First-principles data

Compound & Symmetry & Theory & Result \\
\hline
CaWO4·2H2O & C2/c & r2SCAN+rVV10 shifted to the HSE06 gap & refractive index at 589 nm at 19° to the c axis 1.71; refractive index along the b axis at 589 nm 1.72; n (λ = 589 nm, E at 51° to a) 1.73 \\
monoclinic Hg3VS2F6 & C2/m, No. 12 & r2SCAN+U+rVV10 shifted to the HSE06 gap & refractive index at 589 nm at 20° to the c axis 1.91; refractive index along the b axis at 589 nm 2.07; n (λ = 589 nm, E at 40° to a) 2.11 \\
monoclinic Cs2Rb2V2O7 & C2/m, No. 12 & r2SCAN shifted to the HSE06 gap & refractive index at 589 nm at 37° to the c axis 1.74; refractive index along the b axis at 589 nm 1.83; n (λ = 589 nm, E at 24° to a) 1.84 \\
trigonal Cm2CF2 & P-3m1, No. 164 & r2SCAN shifted to the HSE06 gap & n(E ⊥ c) at 589 nm 3.56; refractive index along the c axis at 589 nm 2.90 \\